DFT results

Ba4ScNb3O12 [Im-3m], neutral vacant niobium site (VNb), supercell size: 40 atoms | r²SCAN | electronic DOS in a window of about ±0.4 eV centered on the Fermi energy: 0.169 states/eV per atom
V-phase Sc2AlSi2 | r2SCAN+rVV10 | electronic DOS in a window of about ±0.4 eV centered on the Fermi energy: 0.349 states/eV per atom
SrPdAg [Imma] | LAK | electronic DOS in a window of about ±0.4 eV centered on the Fermi energy: 0.332 states/eV per atom
K3Ag3As2 [R-3m] | HSE06 | calculated widest DOS gap near the Fermi level E_F: 1.663 eV | calculated electronic gap between occupied and empty levels: 1.663 eV